Calculated properties

ZrCuSiAs (space group P4/nmm, no. 129), substitutional Hf on the Zr site, doped with 25% hafnium
functional: GGA-PBEsol
density of states within about 0.4 eV of the Fermi level: 0.212 states/eV per atom

Ti3Ta2Si3 (space group Ama2, no. 40)
functional: r²SCAN
density of states within about 0.4 eV of the Fermi level: 0.711 states/eV per atom

WMoRu6 (space group P-6m2), neutral W-on-Ru antisite (site 2 of 2), 24-atom cell
functional: GGA-PBEsol
density of states within about 0.4 eV of the Fermi level: 0.886 states/eV per atom

CuRh2Se4 (space group I4_1/amd, no. 141), neutral Cu-on-Rh antisite, 28-atom supercell
functional: GGA-PBEsol
density of states within about 0.4 eV of the Fermi level: 0.547 states/eV per atom

HfNbC2 (space group R-3m), neutral O interstitial, 28-atom cell
functional: GGA-PBEsol
density of states within about 0.4 eV of the Fermi level: 0.255 states/eV per atom

W3Mo2Si10 (space group C2/m, no. 12)
functional: PW91
density of states within about 0.4 eV of the Fermi level: 0.122 states/eV per atom

L12 Pt3Zn (space group Pm-3m, no. 221), substitutional Ir on the Pt site, 1/24 substitution
functional: GGA-PBEsol
density of states within about 0.4 eV of the Fermi level: 0.753 states/eV per atom

MoRu3 (space group P6_3/mmc, no. 194), substitutional vanadium on the Mo site, doped with 16.7% vanadium
functional: PW91
density of states within about 0.4 eV of the Fermi level: 1.042 states/eV per atom

δ-molybdenum mononitride (space group P6_3mc, no. 186), neutral vacancy on the Mo sublattice (site 2 of 2), 32-atom supercell
functional: GGA-PBEsol
density of states within about 0.4 eV of the Fermi level: 0.434 states/eV per atom

HfWN2 (space group P-6m2, no. 187), substitutional C on the N site, 1/18 substitution
functional: r²SCAN
density of states within about 0.4 eV of the Fermi level: 0.118 states/eV per atom

Fe4AsP (space group P4mm, no. 99), substitutional Zn on the As site, doped with 25% zinc
functional: revPBE
remark: not the ground state
density of states within about 0.4 eV of the Fermi level: 0.959 states/eV per atom
spin polarisation near the Fermi level: -60.02 %
net spin moment of the cell: 27.45 μB
largest spin moment on one atom: 2.316 μB

ZrTiC2 (space group R-3m)
functional: r²SCAN
density of states within about 0.4 eV of the Fermi level: 0.144 states/eV per atom

HfTa2NbC4 (space group I4/mmm, no. 139)
functional: GGA-PBE
density of states within about 0.4 eV of the Fermi level: 0.283 states/eV per atom

Ge2SbAuTe5 (space group P3m1, no. 156), substitutional I on the Te site (next to 6 Ge), 1/20 substitution
functional: r²SCAN
density of states within about 0.4 eV of the Fermi level: 0.458 states/eV per atom

rocksalt titanium carbide (space group Fm-3m, no. 225), substitutional Bi on the Ti site, 1/16 substitution
functional: GGA-PBEsol
density of states within about 0.4 eV of the Fermi level: 0.226 states/eV per atom

Si3CGe2 (space group P3m1), neutral Ge-on-Si antisite (next to 3 C and 1 Ge), 24-atom cell
functional: LDA
density of states within about 0.4 eV of the Fermi level: 0.134 states/eV per atom

LaSbTe (space group P4/nmm), neutral La vacancy, 24-atom cell
functional: optB88-vdW
remark: doubtful
density of states within about 0.4 eV of the Fermi level: 0.525 states/eV per atom

Sn3SiGe4 (space group P3m1, no. 156), neutral Sn-on-Si antisite, 32-atom supercell
functional: optB88-vdW
density of states within about 0.4 eV of the Fermi level: 0.095 states/eV per atom

TiSnS2Se2 (space group P3m1, no. 156), neutral vacancy on the Se sublattice (site 1 of 2), 24-atom supercell
functional: PBE+D3(BJ)
remark: doubtful
density of states within about 0.4 eV of the Fermi level: 0.355 states/eV per atom

WFeCo2P2 (space group Pmn21)
functional: GGA-PBE
density of states within about 0.4 eV of the Fermi level: 0.723 states/eV per atom
spin polarisation near the Fermi level: -9.29 %
largest spin moment on one atom: 1.947 μB

TaMoS4, nanosheet
functional: GGA-PBE
density of states within about 0.4 eV of the Fermi level: 0.424 states/eV per atom

Ti4Si3Ge (space group Fmmm, no. 69)
functional: GGA-PBEsol
density of states within about 0.4 eV of the Fermi level: 0.606 states/eV per atom

barium iron tantalate (space group P4/mmm, no. 123), substitutional H on the O site (next to 2 Fe), doped with 16.7% hydrogen
functional: WC
density of states within about 0.4 eV of the Fermi level: 0.286 states/eV per atom
spin polarisation near the Fermi level: -68.85 %

CoNi3Si8 (space group P4/mmm, no. 123), neutral vacancy on the Ni sublattice (site 1 of 2), 48-atom supercell
functional: r²SCAN
density of states within about 0.4 eV of the Fermi level: 0.188 states/eV per atom